Calculated properties

BeSnAsP (space group I2₁2₁2₁, orthorhombic), point defect Vac_Sn, growth conditions most conducive to defect formation by r²SCAN with HSE06 band edges -> formation energy with Fermi level in mid gap 1.96 eV
AgC₃N₂H₆S (space group P1̄, triclinic), point defect P_N, 2i site at (0.24, 0.68, 0.69), in equilibrium with the host's decomposition products by r²SCAN+rVV10 with HSE06 band edges (remark: further charges may be stable) -> formation energy with Fermi level in mid gap 2.17 eV
Cu₂ZnGeSe₂S₂ (space group Pmn2₁, orthorhombic), point defect Li_Zn, growth conditions most conducive to defect formation by r²SCAN with HSE06 band edges -> formation energy with Fermi level in mid gap 0.05 eV
3R-CuRhO₂, point defect F_O, growth conditions most conducive to defect formation by r²SCAN with HSE06 band edges (remark: further charges may be stable) -> formation energy with Fermi level in mid gap 1.78 eV
Sm(SeO₃)Cl (space group Pnma, orthorhombic), point defect Ce_Sm, chemical potentials set by the host's decomposition products by r²SCAN with HSE06 band edges -> formation energy with Fermi level in mid gap 0.73 eV
Ge2TeSe (space group Pm), Ga on Ge's site, site 1a at 0 0 0, in the growth that favours it most by r²SCAN+rVV10 with HSE06 band edges -> formation energy with Fermi level in mid gap 0.43 eV
Ba₃TiS₅ (space group I4/mcm, tetragonal), point defect Cl_S, 4c site (0, 0, 0), most favorable growth conditions for this defect by r²SCAN+rVV10 with HSE06 band edges -> formation energy with Fermi level in mid gap -0.63 eV
SrTiO₃ (space group Imma, orthorhombic), point defect Vac_Ti, growth conditions most conducive to defect formation by r²SCAN with HSE06 band edges (remark: further charges may be stable; By its imaginary polar vibration the perfect crystal would distort at 0 K, and these numbers are for the undistorted form) -> formation energy with Fermi level in mid gap 2.89 eV
Zn₂SiO₄ (space group I4̄2d, tetragonal), point defect Si_Zn, growth conditions most conducive to defect formation by r²SCAN with HSE06 band edges (remark: further charges may be stable) -> formation energy with Fermi level in mid gap 0.23 eV
trirutile-type Bi₂MgO₆, point defect Mgᵢ, chemical potentials set by the host's decomposition products by r²SCAN with HSE06 band edges (remark: further charges may be stable) -> formation energy with Fermi level in mid gap -1.07 eV
HgRh₂Se₄ (space group Fd3̄m, cubic), point defect Ni_Rh, growth conditions most conducive to defect formation by r²SCAN with HSE06 band edges -> formation energy with Fermi level in mid gap 0.40 eV
CaCN₂ (space group R3̄m, rhombohedral), point defect O_N, growth conditions most conducive to defect formation by r²SCAN with HSE06 band edges (remark: further charges may be stable) -> formation energy with Fermi level in mid gap 2.31 eV